At the PET-OMat-S (machine-learned potential) level, orthorhombic Hf2TiCN2 [Imm2] shows a bulk modulus of 245 GPa. According to DFT (LDA), tetragonal AuIn4 [I4/mmm] (remark: doubtful: it includes the strain energy of another functional's geometry) has a formation energy of 0.0 eV per atom.